Simulation summary

DFT-PBE predicts that a neutral tin vacancy in vacancy-ordered double perovskite SnCs₂I₆ (supercell size: 36 atoms, reference: pure elements) has a formation energy of 4.95 eV.
DFT-PBEsol gives a neutral germanium vacancy in ordered Si₀.₅Ge₀.₂₅Sn₀.₂₅ (R3m, rhombohedral) (supercell size: 28 atoms, reference: pure elements) (remark: doubtful: it includes the strain energy of another functional's geometry) a formation energy of 0.88 eV.
PET-MAD-S 1.6+D3(BJ) (machine-learned potential) gives neutral tellurium on the bismuth site (next to 3 Se and 3 Te) in ordered BiSbSe₁.₅Te₁.₅ (Cm, monoclinic) (supercell size: 30 atoms, reference: pure elements) a formation energy of 1.29 eV.
rev-vdW-DF2 predicts that a neutral Mo vacancy in 2H-MoTe2 (P63/mmc) (under +1% of biaxial strain in the (0001) plane, 24-atom cell, Mo-rich) (remark: doubtful) has a formation energy of 2.98 eV.
PET-OMat-S+D3(BJ) (machine-learned potential) gives a neutral zinc vacancy (site 1 of 3) in ordered Mg₀.₁₂₅Cd₀.₃₇₅Zn₀.₅O (Cm, monoclinic) (supercell size: 32 atoms, reference: pure elements) a formation energy of 5.60 eV.
PET-OMat-S (machine-learned potential) predicts that neutral ruthenium on the nickel site in NiRuSi₂ (Pmn2₁, orthorhombic) (supercell size: 32 atoms, reference: pure elements) has a formation energy of 0.08 eV.
rev-vdW-DF2 predicts that a neutral Te vacancy in W2Se3Te (P-3m1) (36-atom cell, from the pure elements) has a formation energy of 2.01 eV.
DFT-PBE gives neutral selenium on the mercury site in ordered Cd₀.₅Hg₀.₅Se (R3m, rhombohedral) (supercell size: 28 atoms, reference: pure elements) a formation energy of 1.63 eV.
DFT-PBEsol predicts that a neutral boron interstitial defect in hcp Ir (P6₃/mmc, hexagonal) (supercell size: 36 atoms, reference: pure elements) has a formation energy of 1.57 eV.
PET-MAD-S 1.6 (machine-learned potential) gives a neutral nitrogen interstitial defect in A15 Mo₃Si (Pm3̄n, cubic) (32-atom simulation cell, Si-rich chemical potentials) a formation energy of 1.94 eV.
DFT-r2SCAN predicts that a neutral Ge-on-Li antisite in Li2SrHfGe2 (P-62m) (36-atom cell, from the pure elements) (remark: doubtful: it includes the strain energy of another functional's geometry) has a formation energy of 0.91 eV.
DFT-PBEsol gives neutral aluminum on the calcium site in Al₂CaSi₂ (P3̄m1, trigonal) (30-atom supercell at +1% equibiaxial strain parallel to (0001), pure elements as reservoirs) (remark: doubtful: it includes the strain energy of another functional's geometry) a formation energy of 2.94 eV.
DFT-PBE predicts that a neutral O vacancy (next to 2 Li and 2 Ti) in LiBiTi2O6 (Pm) (30-atom cell, from the pure elements) has a formation energy of 6.01 eV.
WC predicts that a neutral O vacancy (site 1 of 2) in Na2CO3 (P-1) (36-atom cell, from the pure elements) (remark: doubtful: it includes the strain energy of another functional's geometry) has a formation energy of 4.68 eV.
DFT-r2SCAN predicts that neutral antimony on the ruthenium site in half-Heusler RuTaSb (supercell size: 24 atoms, reference: pure elements) has a formation energy of 8.25 eV.
DFT (LDA) predicts that a neutral gallium vacancy (6-fold site) in AlGaO₃ (P1, triclinic) (supercell size: 30 atoms, reference: pure elements) (remark: doubtful: it includes the strain energy of another functional's geometry) has a formation energy of 10.13 eV.
rVV10 gives a neutral Se vacancy (site 2 of 4) in W3MoSe8 (Imm2) (24-atom cell, from the pure elements) a formation energy of 2.91 eV.
DFT (LDA) predicts that neutral gallium on the indium site in GaInO₃ (R32, rhombohedral) (supercell size: 40 atoms, reference: pure elements) (remark: doubtful: it includes the strain energy of another functional's geometry) has a formation energy of -0.26 eV.
DFT-r2SCAN predicts that a neutral vanadium vacancy in thortveitite-type V₂Mn₂O₇ (supercell size: 33 atoms, reference: pure elements) (remark: not the ground state; doubtful: it includes the strain energy of another functional's geometry) has a formation energy of 8.14 eV.
SevenNet-0+D3(BJ) (machine-learned potential) predicts that neutral selenium on the mercury site in ordered Mg₀.₅Hg₀.₅Se (P3m1, trigonal) (supercell size: 36 atoms, reference: pure elements) has a formation energy of 1.08 eV.
DFT-PBEsol gives a neutral germanium vacancy in argutite (GeO₂) (24-atom simulation cell, Ge-rich chemical potentials) a formation energy of 11.74 eV.
DFT-PBEsol predicts that a neutral Al vacancy (site 2 of 3) in GaAl3O6 (R3) (40-atom cell, from the pure elements) (remark: doubtful) has a formation energy of 12.17 eV.
DFT-PBE predicts that a neutral titanium vacancy in ordered Hf₀.₅Ti₀.₅Si₂ (F222, orthorhombic) (supercell size: 36 atoms, reference: pure elements) (remark: doubtful: it includes the strain energy of another functional's geometry) has a formation energy of 4.20 eV.
DFT-PBE gives a neutral germanium vacancy in ordered TiSi₀.₅Ge₀.₅ (Pmmm, orthorhombic) (supercell size: 32 atoms, reference: pure elements) a formation energy of 2.02 eV.
MACE-MPA-0 (machine-learned potential) gives a neutral Au vacancy (next to 4 Cd and 8 Ni) in Ni3Au2Cd3 (Pmmm) (32-atom cell, from the pure elements) a formation energy of 1.00 eV.
DFT-PBEsol predicts that a neutral Mg-on-P antisite in MgPd5P (P4/mmm) (28-atom cell, from the pure elements) has a formation energy of 2.68 eV.
DFT-r2SCAN predicts that neutral silicon on the ruthenium site in Ru₂LaSi₂ (I4/mmm, tetragonal) (supercell size: 25 atoms, reference: pure elements) (remark: doubtful: it includes the strain energy of another functional's geometry) has a formation energy of 2.11 eV.
PET-OMat-S (machine-learned potential) predicts that the neutral tungsten self-interstitial in WTaS₃Te (P3m1, trigonal) (supercell size: 24 atoms, reference: pure elements) (remark: doubtful: it includes the strain energy of another functional's geometry) has a formation energy of 0.82 eV.
MACE-MPA-0 (machine-learned potential) gives neutral germanium on the carbon site in Ge₃C (R3m, rhombohedral) (28-atom simulation cell, Ge-rich chemical potentials) a formation energy of 0.90 eV.
r2SCAN+rVV10 predicts that a neutral oxygen vacancy (next to 2 Zr) in ordered PbZr₀.₅Ti₀.₅O₃ (Cm, monoclinic) (supercell size: 30 atoms, reference: pure elements) (remark: doubtful: it includes the strain energy of another functional's geometry) has a formation energy of 5.68 eV.
DFT-r2SCAN predicts that a neutral Sn vacancy (site 1 of 3) in Sn3Ge2SiN8 (Pm) (28-atom cell, from the pure elements) has a formation energy of 7.84 eV.
DFT-PBEsol gives neutral platinum on the silicon site in PtMg₂Si (P6₃/mmc, hexagonal) (supercell size: 32 atoms, reference: pure elements) (remark: doubtful: it includes the strain energy of another functional's geometry) a formation energy of 0.01 eV.